compound	system	method	remark	surface stress along the cell's 7.23 Å edge (positive if tensile) [N/m]	surface stress perpendicular to the cell's 7.23 Å edge (positive if tensile) [N/m]	magnitude of the shear surface stress along the cell's 7.23 Å edge [N/m]
suspended 8-cation-layer-thick membrane cut parallel to the (110) plane of polar orthorhombic HfO2 (Pmn2_1)	indexed on a 3.4 × 5.1 × 3.8 Å cell, bare	r2SCAN+rVV10	not checked against measurements	5.08	4.34	0.71